compound & symmetry & system & theory & remark & result \\
\hline
w-Al0.67Sc0.33N:Ga with Ga at 33.3% of cation sites & - & fully relaxed, one Sc16Al16Ga16N48 SQS, lowest unconstrained polarization switching pathway found for 48 f.u. & r2SCAN+rVV10 & not checked against measurements & transition-state energy for polarization switching, relative to the initial polar state 72.8 meV per formula unit \\
Al8Mo3 & C2/m & 0.2 at.% excess Mo, cell with β = 101° & r2SCAN + dilute-defect thermodynamics & this method missed its lab check on diffusion in compounds; a lower path may exist & effective activation energy for diffusion along b via the Mo antisite-vacancy pair at 300 °C (formation + migration) 2.14 eV; effective activation energy for diffusion via Mo interstitials along the b axis at 300 °C (formation + migration) 5.12 eV \\
ordered Hf0.5Zr0.5O2 & Pc & nearest-neighbor F_O–C_O pair, ordered alloy, lowest-energy configuration for each charge state & DFT (r2SCAN) & the supercell may bias an open shell's anisotropy; not checked against measurements & P_min (q = -2, EF at VBM), lowest principal value of the elastic dipole tensor Pij (P > 0 for expansion) 4.8 eV; intermediate principal component of the defect elastic dipole in charge state -2, Fermi energy at the valence-band maximum, positive for a defect that expands the host 15.8 eV; maximum eigenvalue of the elastic dipole tensor Pij for q = -2 and EF = E_VBM (positive = expansive) 20.6 eV \\
threefold-coordinated O with a dangling bond (bonded to three Hf) near the a-HfO2/monolayer-WS2 interface & - & 1.9 Å into the a-HfO2 from interface 1 & HSE06+D3(BJ) & one site in one model; this method missed its lab check & isotropic part of the 17O hyperfine tensor at the atom with the largest spin, charge state 0 -48.6 MHz \\
low quartz (SiO2) & - & nearest-neighbor V_O–S_O pair, N↑ − N↓ equivalent to 0 μB at q = 0 and 1 μB at q = -1 & DFT (r2SCAN) & the same atoms are lower as another defect; such energies were too low in their lab check & E_abs for electron photoemission to the conduction band from q = -1 (vertical) 1.75 eV; classical (Franck-Condon) emission energy for radiative hole capture at charge -1 4.85 eV \\
single Ni adatom on a free-standing h-BN monolayer containing a single B vacancy & - & - & RPBE on r2SCAN+rVV10 geometries & not checked against measurements; leaving the opening costs more & penetration barrier through the sheet from the landing site 0.88 eV \\
a free-standing (111) film of 5 cation layers cut from cubic (fluorite, Fm-3m) CeO2 & - & with 1 H2O taken up on each face per 51 Å² cell & PBEsol on r2SCAN+rVV10 geometries & not checked against measurements; sensitive to the arrangement of H & abs. face-to-face vacuum-level offset 0.01 eV \\
aqueous cleavage of the Si-Si bond of Si(SiH3)(CH3)(OH)-SiH3 (a cluster model of silicon with carbon) by OH⁻ & - & microsolvated by 3 extra waters, 1 mol/L etchant, direct reaction without forming an adduct, not the most favorable path found & r2SCAN-D4/SMD//B3LYP-D4 & this method missed its lab check & overall free-energy barrier ΔG‡ (25 °C, largest climb from the reactants or any earlier minimum) 67.4 kJ mol⁻¹ \\